Calculated properties

AgSn (space group I4/m), (100) surface, 10.6 Å thick film
functional: HSE12s
WF: 4.23 eV

Pd7Au2 (space group C2/m)
functional: optPBE-vdW
mean density of states in a window of roughly ±0.4 eV centred on EF: 1.597 states/eV per atom

Nb2Cu3Al (space group P6_3/mmc)
functional: PET-OMat-S (machine-learned potential)
C44: 80.80 GPa
ν_VRH: 0.299
longitudinal wave speed cL in a polycrystal: 5.777 km/s
polycrystalline transverse sound velocity: 3.095 km/s
elastic Debye temperature θD: 424.7 K

2H-tin disulfide, nanosheet, 5-layer
functional: PET-OMat-S+D3(BJ) (machine-learned potential)
cleavage energy: 0.33 J m⁻²

RuCo3Cu (space group R3m)
functional: DFT (PBEsol)
bulk elastic modulus: 229 GPa

K2TlGaF6 (space group R-3), Se substituting for F, 1 in 18
functional: r2SCAN+rVV10
substitution energy E_sub: 4.89 eV

KNaPdS2 (space group Cmc2_1), (010) surface, 16.5 Å thick film
functional: DFT (PBEsol)
surface energy σ: 0.53 J m⁻²

LaY4Se5 (space group R-3m)
functional: DFT (PBEsol)
C33: 106.0 GPa
C44: 69.34 GPa
ν_VRH: 0.316
longitudinal wave speed cL in a polycrystal: 4.618 km/s
polycrystalline transverse sound velocity: 2.398 km/s
elastic Debye temperature θD: 277.6 K